| Crystal | Symmetry | Method | Result |
|---|---|---|---|
| Sr2YS3 | P-3m1 | r²SCAN | average atomic basin volume of strontium from Bader analysis 18.5 Å^3; average atomic basin volume of yttrium from Bader analysis 16.0 Å^3; average atomic basin volume of sulfur from Bader analysis 32.1 Å^3 |
| MgTi₅Co₆ | #71 | r²SCAN | average atomic basin volume of magnesium from Bader analysis 5.1 Å^3; average atomic basin volume of titanium from Bader analysis 9.9 Å^3; average atomic basin volume of cobalt from Bader analysis 17.5 Å^3 |
| Sn5PSe4 | I4/mmm | r2SCAN+rVV10 | average atomic basin volume of tin from Bader analysis 22.8 Å^3; average atomic basin volume of phosphorus from Bader analysis 26.2 Å^3; average atomic basin volume of selenium from Bader analysis 29.1 Å^3 |
| CoTe | #194 | r²SCAN | average atomic basin volume of cobalt from Bader analysis 12.2 Å^3; average atomic basin volume of tellurium from Bader analysis 25.1 Å^3 |
| V3Mo2Pd | P4/mmm | r²SCAN | average atomic basin volume of vanadium from Bader analysis 10.7 Å^3; average atomic basin volume of molybdenum from Bader analysis 17.6 Å^3; average atomic basin volume of palladium from Bader analysis 19.1 Å^3 |
| Mg₄NiPt₃ | #139 | r²SCAN | average atomic basin volume of magnesium from Bader analysis 5.1 Å^3; average atomic basin volume of nickel from Bader analysis 18.7 Å^3; average atomic basin volume of platinum from Bader analysis 27.1 Å^3 |
| PbSO₄ | #62 | r²SCAN | average atomic basin volume of lead from Bader analysis 21.4 Å^3; average atomic basin volume of sulfur from Bader analysis 3.5 Å^3; average atomic basin volume of oxygen from Bader analysis 15.6 Å^3 |
| Ti2PdPtZn4 | P-4m2 | r²SCAN | average atomic basin volume of titanium from Bader analysis 10.1 Å^3; average atomic basin volume of palladium from Bader analysis 19.9 Å^3; average atomic basin volume of platinum from Bader analysis 22.5 Å^3; average atomic basin volume of zinc from Bader analysis 13.4 Å^3 |
| CsSCN | #62 | r2SCAN+rVV10 | average atomic basin volume of cesium from Bader analysis 37.2 Å^3; average atomic basin volume of carbon from Bader analysis 11.1 Å^3; average atomic basin volume of nitrogen from Bader analysis 20.7 Å^3; average atomic basin volume of sulfur from Bader analysis 32.8 Å^3 |
| LaMgPd₂P₂ | #164 | r²SCAN | average atomic basin volume of lanthanum from Bader analysis 20.8 Å^3; average atomic basin volume of magnesium from Bader analysis 5.8 Å^3; average atomic basin volume of palladium from Bader analysis 20.8 Å^3; average atomic basin volume of phosphorus from Bader analysis 21.2 Å^3 |
| C8H12CdN6O4S2 | P21/c | r2SCAN+rVV10 | average atomic basin volume of cadmium from Bader analysis 15.5 Å^3; average atomic basin volume of carbon from Bader analysis 8.9 Å^3; average atomic basin volume of oxygen from Bader analysis 19.0 Å^3; average atomic basin volume of nitrogen from Bader analysis 19.9 Å^3; average atomic basin volume of hydrogen from Bader analysis 2.2 Å^3; average atomic basin volume of sulfur from Bader analysis 30.2 Å^3 |
| NaEuGeO₄ | #62 | r²SCAN | average atomic basin volume of sodium from Bader analysis 8.3 Å^3; average atomic basin volume of europium from Bader analysis 16.0 Å^3; average atomic basin volume of germanium from Bader analysis 8.1 Å^3; average atomic basin volume of oxygen from Bader analysis 17.0 Å^3 |
| Pd6B | Fddd | r²SCAN | average atomic basin volume of palladium from Bader analysis 15.5 Å^3; average atomic basin volume of boron from Bader analysis 5.3 Å^3 |
| BaPdO(AsO₄) | #15 | r²SCAN | average atomic basin volume of barium from Bader analysis 24.1 Å^3; average atomic basin volume of palladium from Bader analysis 15.4 Å^3; average atomic basin volume of arsenic from Bader analysis 8.0 Å^3; average atomic basin volume of oxygen from Bader analysis 15.2 Å^3 |
| C₁₂H₁₁CdN₅O₆ | #2 | r2SCAN+rVV10 | average atomic basin volume of cadmium from Bader analysis 14.6 Å^3; average atomic basin volume of carbon from Bader analysis 10.2 Å^3; average atomic basin volume of oxygen from Bader analysis 16.0 Å^3; average atomic basin volume of nitrogen from Bader analysis 11.6 Å^3; average atomic basin volume of hydrogen from Bader analysis 5.8 Å^3 |
| CePd₂P₂ | #139 | r²SCAN | average atomic basin volume of cerium from Bader analysis 19.2 Å^3; average atomic basin volume of palladium from Bader analysis 16.6 Å^3; average atomic basin volume of phosphorus from Bader analysis 16.7 Å^3 |
| Ca₂IrCuN | #123 | r²SCAN | average atomic basin volume of calcium from Bader analysis 13.4 Å^3; average atomic basin volume of iridium from Bader analysis 26.9 Å^3; average atomic basin volume of copper from Bader analysis 27.5 Å^3; average atomic basin volume of nitrogen from Bader analysis 11.7 Å^3 |
| YNiPb | #62 | r²SCAN | average atomic basin volume of yttrium from Bader analysis 16.3 Å^3; average atomic basin volume of nickel from Bader analysis 18.8 Å^3; average atomic basin volume of lead from Bader analysis 28.2 Å^3 |
| TiV₂Ga₂ | #127 | r²SCAN | average atomic basin volume of titanium from Bader analysis 12.6 Å^3; average atomic basin volume of vanadium from Bader analysis 13.1 Å^3; average atomic basin volume of gallium from Bader analysis 18.4 Å^3 |
| Na₂Sc₂TiS₆ | #12 | r²SCAN | average atomic basin volume of sodium from Bader analysis 9.3 Å^3; average atomic basin volume of scandium from Bader analysis 9.9 Å^3; average atomic basin volume of titanium from Bader analysis 8.9 Å^3; average atomic basin volume of sulfur from Bader analysis 30.5 Å^3 |
| VCr₆Mn₂ | #12 | r²SCAN | average atomic basin volume of vanadium from Bader analysis 11.7 Å^3; average atomic basin volume of chromium from Bader analysis 13.2 Å^3; average atomic basin volume of manganese from Bader analysis 13.8 Å^3 |
| Fr₂MnFe(CN)₆ | #225 | r²SCAN | average atomic basin volume of francium from Bader analysis 43.7 Å^3; average atomic basin volume of manganese from Bader analysis 9.9 Å^3; average atomic basin volume of iron from Bader analysis 7.8 Å^3; average atomic basin volume of carbon from Bader analysis 10.2 Å^3; average atomic basin volume of nitrogen from Bader analysis 20.5 Å^3 |
| Cu2SnSe2S | Cmc21 | r²SCAN | average atomic basin volume of copper from Bader analysis 14.9 Å^3; average atomic basin volume of tin from Bader analysis 20.9 Å^3; average atomic basin volume of selenium from Bader analysis 28.4 Å^3; average atomic basin volume of sulfur from Bader analysis 25.3 Å^3 |
| Zr₂Co₃Ge₂ | #160 | r²SCAN | average atomic basin volume of zirconium from Bader analysis 13.3 Å^3; average atomic basin volume of cobalt from Bader analysis 13.7 Å^3; average atomic basin volume of germanium from Bader analysis 18.3 Å^3 |